We ran r²SCAN on Ta on Hf's site in monoclinic HfO2 (P21/c) (net spin 1 μB at charge 0 and 2 μB at charge -1) and found that its mass-weighted lattice relaxation ΔQ between the 0 and -1 charge states is 1.44 amu^½ Å and its max. atomic displacement, 0/-1 is 0.10 angstrom.